Computed values

When LaYAl2O6 in R32 ((10-10) in-plane biaxial strain of +0.75%) is calculated with MACE-MPA-0 (machine-learned potential) (remark: doubtful: the cells may differ in a second way, such as a distortion that only some of them made, so their differences needn't come from the stated change), the E_strain is 0.537 meV atom⁻¹ and the average in-plane normal stress (+ tensile, − compressive) is 2.325 GPa.
When ordered Ge0.375Si0.625 in Amm2 ((100) in-plane biaxial strain of -1%) is calculated with DFT (r2SCAN), the calculated band gap is 0.51 eV.
When GaAlO3 in R32 (shear strain of +4.5% between the [11-20] and [1-100] directions) is calculated with DFT (PBEsol), the E_strain is 7.330 meV atom⁻¹ and the shear stress τ is 5.681 GPa.
We ran DFT (PBEsol) on DyNbO4 in I41/amd and found that its lattice parameter a is 7.237 Å, its lattice parameter c is 6.611 Å, its crystal density is 6.128 g/cm³ and its average nearest-neighbor distance ⟨dNN⟩ is 1.913 Å.
We ran WC on BaMnO3 in P63mc and found that its net spin moment is 0.60 Bohr magnetons per atom.
We ran DFT (PBEsol) on PbCdSSe in P4/mmm and found that its density of states N(E) averaged over approximately EF ± 0.2 eV is 0.155 states/eV per atom, its mean Fermi speed is 6.710 10⁵ m/s, its Voigt–Reuss–Hill shear modulus is 28.88 GPa, its E_VRH is 75.03 GPa, its elastic stiffness constant C11 is 93.80 GPa and its elastic stiffness constant C12 is 59.55 GPa.
When SnGeO2 in P4/nmm (+4.5% biaxial strain in the (001) plane, other dimensions held) is calculated with HSE06@PBE, the calculated band gap is 2.13 eV.
When unstrained GaAs (F-43m) is measured, the hole mass is 0.45 m_e (valence band mass). We ran DFT (PBE) on zinc-blende GaAs in F-43m (-3% biaxial strain in the (001) plane, other dimensions held) and found that its reciprocal of the direction-averaged inverse hole effective mass is 0.079 mₑ, its E_strain is 21.20 meV atom⁻¹ and its average in-plane normal stress (+ tensile, − compressive) is -5.014 GPa.